First-principles data

1. AuSi$_{4}$Sb$_{2}$ [#12]: r2SCAN average distance from the Sb site to its 5 nearest neighbors 2.778 Å